Ba4BiAsO8 in Cmmm, orthorhombic, +0.75% [100] uniaxial strain | vdW-DF-cx | calculated band gap: 1.66 eV
Cd2ZnSe2Te in P3m1 | Stillinger-Weber (force field) | elastic constant C44: 26.56 GPa | Poisson's ratio (Hill average): 0.279 | longitudinal speed of sound in a polycrystal: 4.004 km/s | transverse speed of sound in a polycrystal: 2.216 km/s | elastic Debye temperature: 242.2 K